DFT results

Formula; Space group; System; Theory; Remark; Result
beta-trisilicon tetranitride; -; vacant nitrogen site (VN), charge 0, spin 1/2, on the N site with 3 Si at a mean 1.73 Å, about Cs symmetry, nucleus: N with 3 Si at 1.73 Å, 4.37 Å from the atom with the most spin, mean of 2 alike; DD-PBE0 on HSE06 geometries; -; "¹⁴N isotropic hyperfine coupling constant 2.13 MHz; axial part b of the ¹⁴N hyperfine interaction (A∥ = a_iso + 2b) 0.26 MHz; CQ(¹⁴N) -2.35 MHz; net spin within the atom's Voronoi cell 0.005 electrons"
wurtzite AlN; P63mc; P on Al's site, charge -1, spin 1/2, about Cs symmetry, nucleus: N with 1 P at 1.77 Å and 3 Al at 1.88 to 1.95 Å, 1.77 Å from the atom with the most spin, mean of 2 alike; PBEsol on HSE06 geometries; this charge is never the stable one; "¹⁴N isotropic hyperfine coupling constant -0.30 MHz; axial part b of the ¹⁴N hyperfine interaction (A∥ = a_iso + 2b) 2.34 MHz; CQ(¹⁴N) 1.75 MHz; net spin within the atom's Voronoi cell 0.051 electrons"
h-BN; P63/mmc; vacancy of N next to interstitial H, at the measured lattice, charge +1, spin 1/2, about Cs symmetry, nucleus: N with 3 B at 1.39 to 1.47 Å, 1.39 Å from the atom with the most spin, mean of 2 alike; HSE06 hybrid DFT; this charge is never the stable one; "¹⁴N isotropic hyperfine coupling constant 9.52 MHz; axial part b of the ¹⁴N hyperfine interaction (A∥ = a_iso + 2b) 2.04 MHz; CQ(¹⁴N) 0.43 MHz; ηQ 0.70; net spin within the atom's Voronoi cell 0.025 electrons; Ns↑ − Ns↓ in the atom's PAW sphere 0.003 electrons"
wurtzite gallium mononitride; -; interstitial nitrogen (N(i)), charge 0, spin 1/2, about Cs symmetry, nucleus: N with 1 N at 1.34 Å and 2 Ga at 1.88 to 1.90 Å, part of the defect and with the most spin; HSE06 hybrid DFT; -; "¹⁴N isotropic hyperfine coupling constant 26.2 MHz; axial part b of the ¹⁴N hyperfine interaction (A∥ = a_iso + 2b) 32.3 MHz; CQ(¹⁴N) -3.11 MHz; ηQ 0.20; net spin within the atom's Voronoi cell 0.623 electrons; Ns↑ − Ns↓ in the atom's PAW sphere 0.017 electrons"
sinoite (disilicon dinitride oxide); -; antisite oxygen on the nitrogen sublattice adjacent to a vacant nitrogen site (ON–VN), charge +1, spin 1/2, about C1 symmetry, nucleus: N with 3 Si at 1.71 to 1.74 Å, 4.7 Å from the atom with the most spin; r2SCAN on HSE06 geometries; "this charge is never the stable one; in a test radical the isotropic part was over 25% off the all-electron value"; "¹⁴N isotropic hyperfine coupling constant 15.4 MHz; axial part b of the ¹⁴N hyperfine interaction (A∥ = a_iso + 2b) 3.33 MHz"
4H-SiC; P63mc; N on C's site next to O on C's site, 4H polytype, charge 0, spin 1/2, on the hexagonal site of C and the quasi-cubic site of C, about Cs symmetry, nucleus: N with 3 Si at 1.78 to 1.79 Å, part of the defect, 2.73 Å from the atom with the most spin; r2SCAN on HSE06 geometries; "this charge is never the stable one; in a test radical the isotropic part was over 25% off the all-electron value"; "¹⁴N isotropic hyperfine coupling constant 36.5 MHz; axial part b of the ¹⁴N hyperfine interaction (A∥ = a_iso + 2b) 2.84 MHz"